Simulation summary

## U2Co3Si [P63/mmc]
r2SCAN results
U 6d PDOS at EF (states/eV/U atom): 0.24
U 5f PDOS at EF (states/eV/U atom): 1.45
Co 3d PDOS at EF (states/eV/Co atom): 0.39
Si 3p PDOS at EF (states/eV/Si atom): 0.18

## Y₃AgO₆ [P1̄, no. 2]
r2SCAN results
mean Bader effective charge QB of Ag: 1.14 e
mean Bader effective charge QB of Y: 2.23 e
mean Bader effective charge QB of O: -1.31 e

## ordered Hf₀.₅Zr₀.₅Pd₂Al [P6̄m2, no. 187]
r2SCAN results
mean Bader effective charge QB of Hf: 1.82 e
mean Bader effective charge QB of Zr: 1.78 e
mean Bader effective charge QB of Pd: -1.72 e
mean Bader effective charge QB of Al: 1.64 e

## Nb₄C₃ [R3m, no. 160]
r2SCAN results
Nb 4d orbital occupancy per atom: 3.9
Nb 4d-band center vs. EF (occupied states): -3.46 eV
C 2p orbital occupancy per atom: 3.2
C 2p-band center vs. EF (occupied states): -4.37 eV

## Sn3Bi8 [P-1]
r2SCAN+rVV10 results
mean Bader effective charge QB of Sn: 0.07 e
mean Bader effective charge QB of Bi: -0.02 e

## ScHfAl [P6₃/mmc, no. 194]
r2SCAN results
450 nm reflectance: 42 %
550 nm reflectance: 44 %
633 nm reflectance: 46 %
650 nm reflectance: 48 %

## La2Rh4BiSb3 [P-4m2]
r2SCAN results
calculated Eg: 0.0 eV

## C₁₀H₂₂N₄S₂ [P2₁/c, no. 14]
HSE06 results
calculated Eg: 5.9 eV

## Ag4ZnGa [Pmm2]
r2SCAN results
plasma energy ħω_p: 7.28 eV
rms Fermi velocity ⟨v_F²⟩^(1/2): 12.7 ×10⁵ m/s
figure of merit ρ0λ: 12.2 ×10⁻¹⁶ Ω m²
minimum plasma frequency: 6.48 eV
max. plasma freq.: 7.89 eV
ρ × λ (best axis): 10.8 ×10⁻¹⁶ Ω m²

## Pb₂Cd₃(SeO₃)₄I₂ [P2/c, no. 13]
r2SCAN results
Se 4p orbital occupancy per atom: 2.1
VBM-referenced center of mass of the occupied Se 4p partial DOS: -5.18 eV
I 5p orbital occupancy per atom: 5.5
VBM-referenced center of mass of the occupied I 5p partial DOS: -0.65 eV
O 2p orbital occupancy per atom: 5.0
VBM-referenced center of mass of the occupied O 2p partial DOS: -3.19 eV

## Nb₄CuP [P4/mcc, no. 124]
r2SCAN results
nearest-neighbour Cu–Cu distance: 2.54 Å
nearest-neighbour P–P distance: 2.54 Å
Nb–P nearest-neighbor distance: 2.59 Å

## Pd3IrTe8 [C2/m]
r2SCAN+rVV10 results
Te 5p orbital occupancy per atom: 4.1
Te 5p-band center vs. EF (occupied states): -3.49 eV

## Cu₈Au₄In [Pmm2, no. 25]
r2SCAN results
density of states at the Fermi level with spin-orbit coupling: 0.31 per eV per atom

## La₂MgIn₃ [Fmmm, no. 69]
r2SCAN results
In 5p orbital occupancy per atom: 2.3
In 5p-band center vs. EF (occupied states): -1.95 eV

## BaAg₂Cl₈ [I422, no. 97]
r2SCAN+rVV10 results
Ag–Cl nearest-neighbor distance: 2.32 Å
Ba–Cl nearest-neighbor distance: 3.13 Å

## Ba₂Pd₇Al₁₂ [P6̄, no. 174]
r2SCAN results
elastic stiffness C11: 134 GPa
elastic stiffness C12: 77.9 GPa
elastic stiffness C13: 76.4 GPa
elastic stiffness C33: 167 GPa
elastic stiffness C44: 37.5 GPa